Ca3YO4 (Cmmm) | r2SCAN | smallest eigenvalue of the plasma frequency tensor 3.81 eV | ratio of the second-largest to the largest principal plasma energy 0.95 | solar absorptance of a flat surface 44 % | visible light transmittance of a film 10 nm thick 95 % | Q_LSP (−ε′/ε″) at 633 nm 1.60 | reflectivity at 633 nm 58 %